- p(2×1)-O/Mo(110) (0.5 ML, threefold hollow), C atom (in C6H13S; bonded to 2 H and 2 C; C-C 1.52 to 1.53 Å) of reacted HexSH (split into C6H13S (on Mo) and H (on Mo)), at a coverage of 0.89/nm²: r²SCAN+rVV10 (remark: other products may be lower) shortest bond length C-H 1.09 Å, longest bond length C-H 1.10 Å, height above the adsorbate-free surface's top heavy atom 3.3 Å
- Ru(0001) with 1 ML of H in fcc sites, C atom (bonded to 3 H and N; one of 8 alike) of intact adsorbed Hf(NMe2)4, at a coverage of 0.99/nm²: r²SCAN+rVV10 (remark: partly dissociated, with a bond stretched by over 18%; a bond of the surface opens) shortest bond length C-H 1.09 Å, longest bond length C-H 1.10 Å, bond length C-N 1.45 Å, height above the adsorbate-free surface's top heavy atom 3.8 Å